Simulation summary

MACE-MPA-0 (machine-learned potential) predicts that TlAlPAs [Cc] (remark: without LO-TO splitting) has an ω_max(Γ) of 388 cm-1. SG4 predicts that Ag5Sn [P-62m] has a formation energy of -0.06 eV/atom.